DFT results

HSE06 with spin–orbit coupling run on cubic antiperovskite Mg3AsN, n-type carriers finished: maximum power factor divided by relaxation time at 300 K = 14 ×10¹⁰ W/(m K² s), maximum power factor divided by relaxation time at 600 K = 42 ×10¹⁰ W/(m K² s), maximum power factor divided by relaxation time at 900 K = 78 ×10¹⁰ W/(m K² s)
r²SCAN run on Ba2N2F (C2/c, monoclinic) finished: formation energy from the elements = -1.71 eV/atom
HSE06 run on TmAgSi (P-62m), holes finished: 900 K Seebeck coefficient when doped to 1e+18 carriers per cubic centimeter = -12 uV/K, 900 K Seebeck coefficient when doped to 1e+19 carriers per cubic centimeter = -11 uV/K, 900 K Seebeck coefficient when doped to 1e+20 carriers per cubic centimeter = -5 uV/K, 900 K Seebeck coefficient when doped to 1e+21 carriers per cubic centimeter = 54 uV/K
HSE06 with spin–orbit coupling run on Ca4MgAl2Si3O14 (P1, triclinic), n-type carriers finished: 600 K Seebeck coefficient when doped to 1e+18 carriers per cubic centimeter = -486 uV/K, 600 K Seebeck coefficient when doped to 1e+19 carriers per cubic centimeter = -291 uV/K, 600 K Seebeck coefficient when doped to 1e+20 carriers per cubic centimeter = -119 uV/K
PBEsol+U run on Magnéli phase V4O7 (remark: without LO-TO splitting) finished: highest-frequency Γ mode without LO–TO splitting = 724 cm^-1
HSE06 with spin–orbit coupling run on LaScGeO5 (C2/c, monoclinic), n-type carriers finished: 300 K Seebeck coefficient when doped to 1e+18 carriers per cubic centimeter = -397 uV/K, 300 K Seebeck coefficient when doped to 1e+19 carriers per cubic centimeter = -206 uV/K, 300 K Seebeck coefficient when doped to 1e+20 carriers per cubic centimeter = -68 uV/K
r²SCAN run on chalcopyrite CdSiAs2, 300 K finished: force from third-order IFCs as % of that from second-order IFCs at classical thermal displacements = 18, four-phonon scattering as a percentage of all scattering of heat-carrying phonons = 14, percent of lattice heat conduction due to interband phonon tunneling = 2
r²SCAN run on β-Li2BeSiO4 (remark: signs depend on the cell's orientation) finished: ionic Pockels tensor component r11^ion = 1.03 pm/V, ionic Pockels tensor component r31^ion = -0.58 pm/V, ionic Pockels tensor component r21^ion = -0.47 pm/V, ionic Pockels tensor component r53^ion = -0.38 pm/V, ionic Pockels tensor component r62^ion = -0.39 pm/V, ionic Pockels tensor component r51^ion = -0.06 pm/V
r2SCAN with spin–orbit coupling run on RhSnSbO6 (P4_2nm, tetragonal) (remark: The undoped crystal's own electrons and holes change the coefficient by 10 μV/K or more up to 10¹⁸ per cm³ at 900 K, and the second set's often at heavier doping and lower temperature too. Those values hang on the gap, and on giving electrons and holes the same relaxation time. r2SCAN usually makes a gap too narrow. HSE06 gives these bands a gap of 2.64 eV; The holes are so heavy that they may hop rather than move in bands, which the calculation assumes) finished: Seebeck coefficient at zero doping and 900 K with 1/τ(E) ∝ DOS(E) = -697 uV/K
r2SCAN with spin–orbit coupling run on LaInO3 (Imma, orthorhombic), valence-band holes finished: maximum PF/τ at 300 K with a Seebeck coefficient of at least 100 μV/K in magnitude = 17 ×10¹⁰ W/(m K² s)
r2SCAN+rVV10 and r2SCAN run on YAuTe2 (Cm, monoclinic) finished: C11 = 53.9 GPa, C12 = 18.5 GPa, C13 = 15.0 GPa, C22 = 76.4 GPa, C23 = 22.3 GPa, C33 = 62.3 GPa
r2SCAN with spin–orbit coupling run on Bi2(SeO3)2(SeO4) (C2/c, monoclinic), valence-band holes (remark: The holes are so heavy that they may hop rather than move in bands, which the calculation assumes) finished: 300 K Seebeck coefficient when doped to 1e+18 carriers per cubic centimeter = 715 uV/K, 300 K Seebeck coefficient when doped to 1e+19 carriers per cubic centimeter = 517 uV/K, 300 K Seebeck coefficient when doped to 1e+20 carriers per cubic centimeter = 321 uV/K, 300 K Seebeck coefficient when doped to 1e+21 carriers per cubic centimeter = 135 uV/K
r2SCAN+rVV10 run on KSbSeS (P-1, triclinic) finished: heat capacity per unit mass at constant volume and 298 K = 0.350 J g⁻¹ K⁻¹
r²SCAN run on Sc2Se2S (Immm, orthorhombic) finished: average Sc vibrational frequency ωav = 200 cm^-1, average Se vibrational frequency ωav = 146 cm^-1, average S vibrational frequency ωav = 213 cm^-1
HSE06 with spin–orbit coupling run on Al2BiAs (I-42d, tetragonal) finished: 600 K conductivity-to-relaxation-time ratio (undoped) = 7.5e-05 ×10¹⁸ per Ω m s, 900 K conductivity-to-relaxation-time ratio (undoped) = 0.0058 ×10¹⁸ per Ω m s
r2SCAN+U run on low-temperature 4H-SrMnO3, 300 K finished: heat-carrier mean free path (median) = 4.0 nm, thermal-conductivity-weighted median phonon group velocity = 2.6 km/s, median τ of heat-carrying phonons = 1.8 ps
r2SCAN with spin–orbit coupling run on CuZn2AlSe4 (I-42m, tetragonal) finished: Seebeck coefficient at zero doping and 900 K with 1/τ(E) ∝ DOS(E) = -779 uV/K
HSE06 with spin–orbit coupling run on Li16Ta2ON8 (R-3, rhombohedral), n-type carriers finished: 300 K Seebeck coefficient when doped to 1e+18 carriers per cubic centimeter = -552 uV/K, 300 K Seebeck coefficient when doped to 1e+19 carriers per cubic centimeter = -354 uV/K, 300 K Seebeck coefficient when doped to 1e+20 carriers per cubic centimeter = -169 uV/K, 300 K Seebeck coefficient when doped to 1e+21 carriers per cubic centimeter = -46 uV/K
r²SCAN run on Ga2SeS2 (Cc, monoclinic) finished: heat capacity per unit mass at constant volume and 298 K = 0.400 J g⁻¹ K⁻¹
r2SCAN+rVV10 run on YPaS4 (C2/m, monoclinic), 600 K finished: heat-carrier mean free path (median) = 26 nm, thermal-conductivity-weighted median phonon group velocity = 2.7 km/s, median τ of heat-carrying phonons = 10 ps
r2SCAN+rVV10 and r2SCAN run on Ag2HgSiTeS3 (Cm, monoclinic) finished: piezoelectric stress coefficient e33 maximized over crystal orientation = 0.46 C/m2, highest longitudinal piezoelectric charge constant d = 11.4 pC/N, maximum piezoelectric strain constant in shear = 28.7 pC/N, magnitude of the hydrostatic piezoelectric coefficient dh = 4.3 pC/N, max. longitudinal piezo voltage constant g = 97.0 mV m/N, max. thickness-mode k² = 2.0 %
r²SCAN run on Na2WO2F4 (Pbcn) (remark: without LO-TO splitting) finished: highest-frequency Γ mode without LO–TO splitting = 989 cm^-1
r²SCAN run on V4MoS8 (P63/mmc) finished: first moment of the normalized phonon density of states = 280 cm^-1, Debye characteristic temperature from the first moment of the phonon spectrum = 538 K, width of the widest forbidden frequency range between phonon bands = 0 cm^-1, E_ZPE = 52.2 meV per atom, heat capacity per unit mass at constant volume and 298 K = 0.495 J g⁻¹ K⁻¹
HSE06 with spin–orbit coupling run on Ba(ClO4)2·3H2O (P6_3/m, hexagonal), valence-band holes (remark: The holes are so heavy that they may hop rather than move in bands, which the calculation assumes) finished: 900 K Seebeck coefficient when doped to 1e+18 carriers per cubic centimeter = 853 uV/K, 900 K Seebeck coefficient when doped to 1e+19 carriers per cubic centimeter = 655 uV/K, 900 K Seebeck coefficient when doped to 1e+20 carriers per cubic centimeter = 456 uV/K, 900 K Seebeck coefficient when doped to 1e+21 carriers per cubic centimeter = 256 uV/K
r2SCAN+rVV10 run on Ca2MgSbAs (Cmc2_1, orthorhombic), 300 K finished: κL = 3.0 W/m·K, lattice thermal conductivity without isotope scattering = 3.1 W/m·K, κL at 100 nm grain size = 2.1 W/m·K, lattice heat diffusivity = 2.1 mm²/s, CV per unit volume = 1.42 MJ/(m³ K), heat-capacity-weighted anharmonic phonon linewidth as a percentage of frequency = 1.3
HSE06 run on alpha-Li3BO3 finished: optical permittivity ε_opt = 2.49, optical index n = 1.58, birefringence Δn = 0.070, sub-bandgap reflectance = 0.050, electronic part of the polarisability (αel) = 4.76 Å³ per formula unit
r²SCAN run on Sc3Co2Si3 (Cmcm) (remark: without LO-TO splitting) finished: highest-frequency Γ mode without LO–TO splitting = 410 cm^-1
HSE06 with spin–orbit coupling run on Ca2Zn2P3 (C2/m) finished: σ/τ (undoped, best-conducting axis, 600 K) = 0.0017 ×10¹⁸ per Ω m s, σ/τ (undoped, best-conducting axis, 900 K) = 0.062 ×10¹⁸ per Ω m s, undoped electrical conductivity over relaxation time along the second principal axis at 600 K = 0.00045 ×10¹⁸ per Ω m s, undoped electrical conductivity over relaxation time along the second principal axis at 900 K = 0.017 ×10¹⁸ per Ω m s, lowest principal conductivity over scattering time at 600 K without doping = 0.00016 ×10¹⁸ per Ω m s, lowest principal conductivity over scattering time at 900 K without doping = 0.0054 ×10¹⁸ per Ω m s
r²SCAN run on rhombohedral Al4C3 (R-3m, rhombohedral) finished: optical permittivity ε_opt = 7.24, ε0 − ε∞ = 8.67, optical index n = 2.69, birefringence Δn = 0.201, sub-bandgap reflectance = 0.210, electronic part of the polarisability (αel) = 12.9 Å³ per formula unit; vs experimental value: refractive index 2.7 (at 589 nm, single value)
r2SCAN+rVV10 run on ordered Cd0.5Zn0.5Te0.5Se0.5 (I2_12_12_1, orthorhombic) finished: one-dimensional r.m.s. amplitude of vibration of cadmium atoms at 0 K = 0.047 angstrom, one-dimensional r.m.s. amplitude of vibration of zinc atoms at 0 K = 0.050 angstrom, one-dimensional r.m.s. amplitude of vibration of tellurium atoms at 0 K = 0.040 angstrom, one-dimensional r.m.s. amplitude of vibration of selenium atoms at 0 K = 0.045 angstrom
HSE06 run on hexagonal Ta2N (P-31m, trigonal), Ta 4f7/2 core level finished: BE relative to EF = 23.02 eV
r²SCAN run on BaAg2S2 (P-3m1, trigonal) finished: low-frequency dielectric constant = 15.0